spinel MnCr₂S₄ was studied in HSE06, where its free path beyond which half of the heat is carried at 300 K by the Boltzmann equation in HSE06 equals 155.5 nm and its share of the heat-carrying phonons' scattering that is by four-phonon collisions at 300 K by the Boltzmann equation in HSE06 equals 4.6 %. GaCrF6 in R32 was studied in HSE06, where its free path beyond which half of the heat is carried at 300 K by the Boltzmann equation in HSE06 equals 24.0 nm and its share of the heat-carrying phonons' scattering that is by four-phonon collisions at 300 K by the Boltzmann equation in HSE06 equals 7.7 %.